Simulation summary

1. ZrAs in P63/mmc: a learned potential, Reuss's bound at 300 K, on a structure that the potential relaxed and DFT didn't MLFF Reuss bound on the bulk modulus at T = 300 K 128.5 GPa
2. TaSiSb in P4/nmm: PET-OMAD, Reuss's bound at 300 K (on a structure that the potential relaxed and DFT didn't) MLFF Reuss bound on the bulk modulus at T = 300 K 141 GPa
3. Ca3Mg in Pm-3m: PET-OMAD, Reuss's bound at 300 K (on a structure that the potential relaxed and DFT didn't) MLFF Reuss bound on the bulk modulus at T = 300 K 19 GPa
4. NaLa3O4 in Pm-3m: a learned potential, Reuss's bound at 300 K, on a structure that the potential relaxed and DFT didn't MLFF Reuss bound on the bulk modulus at T = 300 K 125.6 GPa
5. NaPdSn in Pnma: a learned potential, Reuss's bound at 300 K, on a structure that the potential relaxed and DFT didn't MLFF Reuss bound on the bulk modulus at T = 300 K 58.4 GPa
6. Pt2AlTaO8 in Imm2: a learned potential, Reuss's bound at 300 K, on a structure that the potential relaxed and DFT didn't MLFF Reuss bound on the bulk modulus at T = 300 K 246.9 GPa
7. Ba2ZnBi2 in Ibam: a learned potential, Reuss's bound at 300 K, on a structure that the potential relaxed and DFT didn't MLFF Reuss bound on the bulk modulus at T = 300 K 31.9 GPa
8. Th3SiC in Cmcm: PET-OMat, Reuss's bound at 300 K (on a structure that the potential relaxed and DFT didn't) MLFF Reuss bound on the bulk modulus at T = 300 K 76 GPa
9. ScPO4 in Cmcm: PET-OMAD, Reuss's bound at 300 K (on a structure that the potential relaxed and DFT didn't) MLFF Reuss bound on the bulk modulus at T = 300 K 60 GPa
10. CaAuAl in Pnma: a learned potential, Reuss's bound at 300 K, on a structure that the potential relaxed and DFT didn't MLFF Reuss bound on the bulk modulus at T = 300 K 71.2 GPa
11. Ti3Nb2BP3 in P6_3/mcm: a learned potential, Reuss's bound at 300 K, on a structure that the potential relaxed and DFT didn't MLFF Reuss bound on the bulk modulus at T = 300 K 184.4 GPa
12. Zr5CoPb3 in P63/mcm: a learned potential, Reuss's bound at 300 K, on a structure that the potential relaxed and DFT didn't MLFF Reuss bound on the bulk modulus at T = 300 K 108.4 GPa
13. NiPd2Zn4Ga in I4/mcm: a learned potential, Reuss's bound at 300 K, on a structure that the potential relaxed and DFT didn't MLFF Reuss bound on the bulk modulus at T = 300 K 119.1 GPa
14. NbNi4Ga4 in P6_3/mmc: a learned potential, Reuss's bound at 300 K, on a structure that the potential relaxed and DFT didn't MLFF Reuss bound on the bulk modulus at T = 300 K 144.3 GPa
15. Zr3Nb2Pb3As in P6_3/mcm: a learned potential, Reuss's bound at 300 K, on a structure that the potential relaxed and DFT didn't MLFF Reuss bound on the bulk modulus at T = 300 K 124.7 GPa
16. Mg5Rh6Sb6 in Im-3m: a learned potential, Reuss's bound at 300 K, on a structure that the potential relaxed and DFT didn't MLFF Reuss bound on the bulk modulus at T = 300 K 99.2 GPa
17. Mg2Rh2Ge in P4/mbm: a learned potential, Reuss's bound at 300 K, on a structure that the potential relaxed and DFT didn't MLFF Reuss bound on the bulk modulus at T = 300 K 109.8 GPa
18. Ti2CS in P6_3/mmc: PET-OMAD, Reuss's bound at 300 K (on a structure that the potential relaxed and DFT didn't) MLFF Reuss bound on the bulk modulus at T = 300 K 174 GPa; vs experimental value: bulk modulus = 191 GPa (MAX phase)
19. NaPd3TlSe2 in R-3m: PET-OMAD, Reuss's bound at 300 K (on a structure that the potential relaxed and DFT didn't) MLFF Reuss bound on the bulk modulus at T = 300 K 24 GPa
20. Li4MoO5 in P-1: a learned potential, Reuss's bound at 300 K, on a structure that the potential relaxed and DFT didn't MLFF Reuss bound on the bulk modulus at T = 300 K 72.4 GPa
21. Fe3Ni2B4 in Immm: a learned potential, Reuss's bound at 300 K, on a structure that the potential relaxed and DFT didn't MLFF Reuss bound on the bulk modulus at T = 300 K 194.2 GPa
22. Be2C in Fm-3m: a learned potential, Reuss's bound at 300 K, on a structure that the potential relaxed and DFT didn't MLFF Reuss bound on the bulk modulus at T = 300 K 198 GPa
23. La4Te3 in I-43d: a learned potential, Reuss's bound at 300 K, on a structure that the potential relaxed and DFT didn't MLFF Reuss bound on the bulk modulus at T = 300 K 65.9 GPa
24. ScZrGe2 in Cmcm: a learned potential, Reuss's bound at 300 K, on a structure that the potential relaxed and DFT didn't MLFF Reuss bound on the bulk modulus at T = 300 K 103.6 GPa
25. Mo3Tl2As3 in P-6m2: a learned potential, Reuss's bound at 300 K, on a structure that the potential relaxed and DFT didn't MLFF Reuss bound on the bulk modulus at T = 300 K 38.8 GPa
26. HfTi2O3 in P-62m: PET-OMAD, Reuss's bound at 300 K (on a structure that the potential relaxed and DFT didn't) MLFF Reuss bound on the bulk modulus at T = 300 K 199 GPa
27. Tm4IrHg3 in Im-3m: a learned potential, Reuss's bound at 300 K, on a structure that the potential relaxed and DFT didn't MLFF Reuss bound on the bulk modulus at T = 300 K 88.5 GPa
28. orthorhombic Pd2Sn: a learned potential, Reuss's bound at 300 K, on a structure that the potential relaxed and DFT didn't MLFF Reuss bound on the bulk modulus at T = 300 K 149.8 GPa
29. Zr5NiPb3 in P63/mcm: a learned potential, Reuss's bound at 300 K, on a structure that the potential relaxed and DFT didn't MLFF Reuss bound on the bulk modulus at T = 300 K 110.3 GPa
30. Rb2KVF6 in I4/m: PET-OMat, Reuss's bound at 300 K (on a structure that the potential relaxed and DFT didn't) MLFF Reuss bound on the bulk modulus at T = 300 K 28 GPa
31. Nd3LuN3 in Pm-3m: a learned potential, Reuss's bound at 300 K, on a structure that the potential relaxed and DFT didn't MLFF Reuss bound on the bulk modulus at T = 300 K 121.2 GPa
32. Ir5CuZn2B2 in P4/mbm: a learned potential, Reuss's bound at 300 K, on a structure that the potential relaxed and DFT didn't MLFF Reuss bound on the bulk modulus at T = 300 K 241.8 GPa